Simulation summary

[detailed balance with unit sticking on optB88-vdW//rev-vdW-DF2] CH3I adsorbed on Al/Rh-terminated RhAl(110) (remark: the same calculation in rev-vdW-DF2 missed its lab check on binding energies): log₁₀ of the desorption rate coefficient in s⁻¹ at 200 °C = 6.1, log₁₀ of the desorption rate coefficient in s⁻¹ at 300 °C = 7.6, log₁₀ of the desorption rate coefficient in s⁻¹ at 400 °C = 8.7
[detailed balance with unit sticking on r2SCAN+rVV10//rev-vdW-DF2] SiH3Cl on Mo(111) (remark: the same calculation in rev-vdW-DF2 missed its lab check on binding energies; some starts fell apart, so it may be short-lived): log₁₀ of the desorption rate coefficient in s⁻¹ at 200 °C = -7.0, log₁₀ of the desorption rate coefficient in s⁻¹ at 300 °C = -3.0, log₁₀ of the desorption rate coefficient in s⁻¹ at 400 °C = -0.2
[detailed balance with unit sticking on r2SCAN+rVV10//rev-vdW-DF2] CH2NH(ads) on the mixed Si–Ti termination of C54-TiSi2(131) (unit cell edges a < b < c) (remark: the same calculation in rev-vdW-DF2 missed its lab check on binding energies): log₁₀ of the desorption rate coefficient in s⁻¹ at 200 °C = -7.1, log₁₀ of the desorption rate coefficient in s⁻¹ at 300 °C = -2.8, log₁₀ of the desorption rate coefficient in s⁻¹ at 400 °C = 0.3
[detailed balance with unit sticking on r2SCAN+rVV10//rev-vdW-DF2] Al(C2H5)2(acetylacetonate) adsorbed on Al/Sc-terminated Al3Sc(111), acac: acetylacetonate (remark: the same calculation in rev-vdW-DF2 missed its lab check on binding energies): log₁₀ of the desorption rate coefficient in s⁻¹ at 200 °C = 3.5, log₁₀ of the desorption rate coefficient in s⁻¹ at 300 °C = 6.4, log₁₀ of the desorption rate coefficient in s⁻¹ at 400 °C = 8.4
[detailed balance with unit sticking on r2SCAN+rVV10//rev-vdW-DF2] SiF2/t-MoSi2(112) (Si-terminated) (remark: the same calculation in rev-vdW-DF2 missed its lab check on binding energies): log₁₀ of the desorption rate coefficient in s⁻¹ at 200 °C = -5.8, log₁₀ of the desorption rate coefficient in s⁻¹ at 300 °C = -1.8, log₁₀ of the desorption rate coefficient in s⁻¹ at 400 °C = 0.9
[detailed balance with unit sticking on rev-vdW-DF2] Ni-terminated δ-Ni2Si(100) (axes b < a < c) with adsorbed cyclo[C(CCH2)CHCHCHCH] (remark: this method missed its lab check on binding energies): log₁₀ of the desorption rate coefficient in s⁻¹ at 200 °C = -12.3, log₁₀ of the desorption rate coefficient in s⁻¹ at 300 °C = -6.8, log₁₀ of the desorption rate coefficient in s⁻¹ at 400 °C = -3.0
[detailed balance with unit sticking on RPBE//rev-vdW-DF2] TiBr4 adsorbed on Al-terminated γ-TiAl(110) (remark: the same calculation in rev-vdW-DF2 missed its lab check on binding energies): log₁₀ of the desorption rate coefficient in s⁻¹ at 200 °C = 5.6, log₁₀ of the desorption rate coefficient in s⁻¹ at 300 °C = 7.6, log₁₀ of the desorption rate coefficient in s⁻¹ at 400 °C = 9.0
[detailed balance with unit sticking on r2SCAN+rVV10//rev-vdW-DF2] SiF3I adsorbed on the Si-terminated CoSi2(111) surface (remark: the same calculation in rev-vdW-DF2 missed its lab check on binding energies): log₁₀ of the desorption rate coefficient in s⁻¹ at 200 °C = 13.0, log₁₀ of the desorption rate coefficient in s⁻¹ at 300 °C = 13.4, log₁₀ of the desorption rate coefficient in s⁻¹ at 400 °C = 13.7
[detailed balance with unit sticking on optB88-vdW//rev-vdW-DF2] Ru(PhEt)(chd) adsorbed on Ru(10-11), PhEt: ethylbenzene, chd: 1,3-cyclohexadiene (remark: the same calculation in rev-vdW-DF2 missed its lab check on binding energies): log₁₀ of the desorption rate coefficient in s⁻¹ at 200 °C = -4.0, log₁₀ of the desorption rate coefficient in s⁻¹ at 300 °C = -0.2, log₁₀ of the desorption rate coefficient in s⁻¹ at 400 °C = 2.5
[detailed balance with unit sticking on optB88-vdW//rev-vdW-DF2] SiCl3N(CH3)2/TiSi(210) (Si termination, lattice parameters b < c < a) (remark: the same calculation in rev-vdW-DF2 missed its lab check on binding energies): log₁₀ of the desorption rate coefficient in s⁻¹ at 200 °C = 7.4, log₁₀ of the desorption rate coefficient in s⁻¹ at 300 °C = 9.1, log₁₀ of the desorption rate coefficient in s⁻¹ at 400 °C = 10.2
[detailed balance with unit sticking on rev-vdW-DF2] adsorbed SiH3OC(CH3)(CHC(CH3)(O)) on PtSi(011) (Si termination, lattice parameters b < a < c) (remark: this method missed its lab check on binding energies; a lower, chelated state may have been missed): log₁₀ of the desorption rate coefficient in s⁻¹ at 200 °C = -7.3, log₁₀ of the desorption rate coefficient in s⁻¹ at 300 °C = -2.7, log₁₀ of the desorption rate coefficient in s⁻¹ at 400 °C = 0.5
[detailed balance with unit sticking on r2SCAN+rVV10//rev-vdW-DF2] Al(N(CH3)2)F2 on the Al-terminated Al3Ta(110) surface (remark: the same calculation in rev-vdW-DF2 missed its lab check on binding energies): log₁₀ of the desorption rate coefficient in s⁻¹ at 200 °C = -13.2, log₁₀ of the desorption rate coefficient in s⁻¹ at 300 °C = -7.7, log₁₀ of the desorption rate coefficient in s⁻¹ at 400 °C = -3.9
[detailed balance with unit sticking on r2SCAN+rVV10//rev-vdW-DF2] SiI3OH adsorbed on Si-terminated Mo3Si(110) (remark: the same calculation in rev-vdW-DF2 missed its lab check on binding energies): log₁₀ of the desorption rate coefficient in s⁻¹ at 200 °C = -5.4, log₁₀ of the desorption rate coefficient in s⁻¹ at 300 °C = -1.3, log₁₀ of the desorption rate coefficient in s⁻¹ at 400 °C = 1.5
[detailed balance with unit sticking on rev-vdW-DF2] CH4 adsorbed on W(110) (remark: this method missed its lab check on binding energies): log₁₀ of the desorption rate coefficient in s⁻¹ at 200 °C = 11.3, log₁₀ of the desorption rate coefficient in s⁻¹ at 300 °C = 11.3, log₁₀ of the desorption rate coefficient in s⁻¹ at 400 °C = 11.3
[detailed balance with unit sticking on rev-vdW-DF2] HCl/t-WSi2(112) (Si-terminated) (remark: this method missed its lab check on binding energies): log₁₀ of the desorption rate coefficient in s⁻¹ at 200 °C = 11.5, log₁₀ of the desorption rate coefficient in s⁻¹ at 300 °C = 11.9, log₁₀ of the desorption rate coefficient in s⁻¹ at 400 °C = 12.1
[detailed balance with unit sticking on optB88-vdW//rev-vdW-DF2] dmbd adsorbed on Ru/Si-terminated CsCl-type RuSi(110), dmbd: 2,3-dimethylbutadiene (remark: the same calculation in rev-vdW-DF2 missed its lab check on binding energies): log₁₀ of the desorption rate coefficient in s⁻¹ at 200 °C = 4.5, log₁₀ of the desorption rate coefficient in s⁻¹ at 300 °C = 6.9, log₁₀ of the desorption rate coefficient in s⁻¹ at 400 °C = 8.7
[detailed balance with unit sticking on optB88-vdW//rev-vdW-DF2] CH3C(CH2)OH adsorbed on Al-terminated RuAl(100) (remark: the same calculation in rev-vdW-DF2 missed its lab check on binding energies): log₁₀ of the desorption rate coefficient in s⁻¹ at 200 °C = 2.4, log₁₀ of the desorption rate coefficient in s⁻¹ at 300 °C = 5.1, log₁₀ of the desorption rate coefficient in s⁻¹ at 400 °C = 7.0
[detailed balance with unit sticking on optB88-vdW//rev-vdW-DF2] surface-bound CH2CHCHCHCCH on aluminum-terminated θ-CuAl2(001) (remark: the same calculation in rev-vdW-DF2 missed its lab check on binding energies): log₁₀ of the desorption rate coefficient in s⁻¹ at 200 °C = -13.5, log₁₀ of the desorption rate coefficient in s⁻¹ at 300 °C = -7.5, log₁₀ of the desorption rate coefficient in s⁻¹ at 400 °C = -3.4
[detailed balance with unit sticking on rev-vdW-DF2] aluminum with 3 N(CH3)2 ligands on the Al/Ir-terminated IrAl(110) surface (remark: this method missed its lab check on binding energies): log₁₀ of the desorption rate coefficient in s⁻¹ at 200 °C = -11.6, log₁₀ of the desorption rate coefficient in s⁻¹ at 300 °C = -6.3, log₁₀ of the desorption rate coefficient in s⁻¹ at 400 °C = -2.5
[detailed balance with unit sticking on r2SCAN+rVV10//rev-vdW-DF2] PH3 adsorbed on Al/Ni-terminated NiAl(110) (remark: the same calculation in rev-vdW-DF2 missed its lab check on binding energies): log₁₀ of the desorption rate coefficient in s⁻¹ at 200 °C = 4.5, log₁₀ of the desorption rate coefficient in s⁻¹ at 300 °C = 6.4, log₁₀ of the desorption rate coefficient in s⁻¹ at 400 °C = 7.6
[detailed balance with unit sticking on rev-vdW-DF2] CH3N(CH3)CH2C(CH3)O adsorbed on the NiSi (010) facet terminated by nickel and silicon (b axis shortest, c axis longest) (remark: this method missed its lab check on binding energies): log₁₀ of the desorption rate coefficient in s⁻¹ at 200 °C = -9.4, log₁₀ of the desorption rate coefficient in s⁻¹ at 300 °C = -4.1, log₁₀ of the desorption rate coefficient in s⁻¹ at 400 °C = -0.5
[detailed balance with unit sticking on r2SCAN+rVV10//rev-vdW-DF2] Si3H8 adsorbed on Si-terminated HfSi(210) (axes b < c < a) (remark: the same calculation in rev-vdW-DF2 missed its lab check on binding energies; an adsorbate has partly split): log₁₀ of the desorption rate coefficient in s⁻¹ at 200 °C = -8.3, log₁₀ of the desorption rate coefficient in s⁻¹ at 300 °C = -3.4, log₁₀ of the desorption rate coefficient in s⁻¹ at 400 °C = 0.0
[detailed balance with unit sticking on optB88-vdW//rev-vdW-DF2] C2H6 on Rh(211) (remark: the same calculation in rev-vdW-DF2 missed its lab check on binding energies): log₁₀ of the desorption rate coefficient in s⁻¹ at 200 °C = 10.3, log₁₀ of the desorption rate coefficient in s⁻¹ at 300 °C = 11.0, log₁₀ of the desorption rate coefficient in s⁻¹ at 400 °C = 11.4
[detailed balance with unit sticking on optB88-vdW//rev-vdW-DF2] HF on Co(0001) (remark: the same calculation in rev-vdW-DF2 missed its lab check on binding energies): log₁₀ of the desorption rate coefficient in s⁻¹ at 200 °C = 11.6, log₁₀ of the desorption rate coefficient in s⁻¹ at 300 °C = 11.9, log₁₀ of the desorption rate coefficient in s⁻¹ at 400 °C = 12.0
[detailed balance with unit sticking on optB88-vdW//rev-vdW-DF2] CH3F adsorbed on the nitrogen-terminated (10-11) face of epsilon-phase TaN (remark: the same calculation in rev-vdW-DF2 missed its lab check on binding energies): log₁₀ of the desorption rate coefficient in s⁻¹ at 200 °C = 6.5, log₁₀ of the desorption rate coefficient in s⁻¹ at 300 °C = 8.0, log₁₀ of the desorption rate coefficient in s⁻¹ at 400 °C = 9.0
[detailed balance with unit sticking on optB88-vdW//rev-vdW-DF2] HCl(ads) on CoAl(110) with Al/Co termination (remark: the same calculation in rev-vdW-DF2 missed its lab check on binding energies): log₁₀ of the desorption rate coefficient in s⁻¹ at 200 °C = 11.2, log₁₀ of the desorption rate coefficient in s⁻¹ at 300 °C = 11.6, log₁₀ of the desorption rate coefficient in s⁻¹ at 400 °C = 11.8